compound; symmetry; functional; volume per atom [Å³ per atom]
Hf7N8; P-1; DFT-r2SCAN; 12.2